Calculated properties

O vacancy in a-InGaZnO$_{4}$ (quench rate 270 K/ps), realization no. 4 of the 168-atom cell by DFT-HSE06 (remark: a learned potential made the glass; not checked against measurements; corrected for the glass's own relaxation) -> E$_{m}$ (long-range, from the deepest site), q = +2 1.81 eV